r²SCAN shifted to the HSE06 gap gives Na4LaSc3Se8 (R-3m, #166) a calculated onset above band gap of 0.68 eV, an onset of direct absorption at 10 per μm of 3.13 eV, a direct absorption at 589 nm of 0.00 per μm and an efficiency of an ideal solar cell 0.5 μm thick by direct absorption of 4.0 %.